r2SCAN+rVV10 run on β-Si3N4(0001) surface with 6.0 NH2 groups and 6.0 NH groups per nm², etch step (*N)2(*NH)Si(OH) + H2O(g) + NH3(g) → (*N)(*NH)Si(OH)2 + *NH + NH3(g) (H2O breaking the Si-N back bond (to *N), with NH3 as the proton's relay), cell area 1.50 nm² (remark: not checked against measurements) finished: co-adsorption energy of the two reactant molecules (negative if bound) = -0.96 eV, energy of reaction for infinitely separated reactants and products = 0.88 eV, energy of reaction for the most favourable site examined, with reactants and products at infinite separation = 0.03 eV, relative energy of the adsorbed product state (separated reactants = 0) = 0.58 eV
HSE06-D3(BJ)//r2SCAN+rVV10 with a CCSD(T) cluster correction run on OH-terminated SiO2(101) (α-cristobalite, single silanols, 4.9 OH nm⁻²), etch step (*NH)2(*O)SiF + HF(g) + HF(g) → (*NH)2SiF2 + *OH + HF(g) (HF breaking the Si-O back bond, with a second HF as the proton's relay; NH in place of two of the site's O neighbours), cell area 1.63 nm² (remark: not checked against measurements) finished: co-adsorption energy of the two reactant molecules (negative if bound) = -1.28 eV, energy of reaction for infinitely separated reactants and products = 0.03 eV, relative energy of the adsorbed product state (separated reactants = 0) = -0.43 eV
r2SCAN+rVV10 run on slab of Ge(110) whose top-layer atoms are each capped with one H, etch step (*Ge)(*GeH)2Ge(OH) + H2O(g) + NH3(g) → (*GeH)2Ge(OH)2 + *GeH + NH3(g) (H2O breaking the Ge-Ge back bond, with NH3 as the proton's relay), cell area 1.36 nm² (remark: not checked against measurements) finished: co-adsorption energy of the two reactant molecules (negative if bound) = -0.90 eV, energy of reaction for infinitely separated reactants and products = 0.30 eV, relative energy of the adsorbed product state (separated reactants = 0) = 0.12 eV, desorption energy of the gas-phase product = 0.18 eV